Calculated properties

Tl2CaO2 (#8), spin-paired calculation by r2SCAN → volume per atom 18.3 Å³ per atom
bismuth sulfate (#15) by r2SCAN+rVV10 → net magnetization 0.00 μB per atom